Simulation summary

At the HSE06 with spin-orbit coupling level, Bi2GeTe4 (R-3m) shows a band gap by HSE06 with spin-orbit coupling of 0.08 eV and an inversion energy by HSE06 (negative if inverted) of 0.08 eV.
At the r²SCAN+U level, Ac2FeAlO6 (P4/mmm) shows a density of 8.70 g/cm³ and an energy above competing phases of 10 meV/atom.
According to DFT-r2SCAN, ThVS3 (Pnma) has a volume of 20.5 Å³ per atom.
According to DFT-r2SCAN, Mg2ScAlS5 (P-3m1) has a formation energy of -1.68 eV per atom.
According to DFT-HSE06, half-Heusler LiAlSi has a computed band gap of 0.47 eV.
At the DFT-r2SCAN level, LiAlO2 (Pna21) shows a bulk modulus of 100 GPa.
At the DFT-r2SCAN level, SrFe2AsN (Cmcm) shows a net magnetic moment of 0.00 μB per atom.
At the r²SCAN+U level, GdU2O6 (Imm2) shows a shear modulus of 75 GPa and a Young's modulus of 200 GPa.
According to r²SCAN+U, Mg2SnVO6 (P1) (remark: the magnetic order is undecided) has a net magnetic moment of 0.10 μB per atom.
At the DFT-r2SCAN level, SrCaMn2O6 (Pmn21) shows a volume of 10.6 Å³ per atom.
At the DFT-PBE level, perovskite-type YRh3B (Pm-3m) shows a bulk modulus of 183 GPa.
According to r²SCAN+rVV10, Ba2Bi2O2Te3 (C2/m) has a shear modulus of 21 GPa and a Young's modulus of 54 GPa.